First-principles data

BiSbSe₃, nanosheet / HSEsol (remark: doubtful) / E_vac − E_CBM 4.98 eV
trigonal In₃PAs₂ (112̄0) [P3m1], 4.3 Å thick / DFT-PBE (remark: doubtful: it includes the strain energy of another functional's geometry) / surface formation energy 0.38 J m-2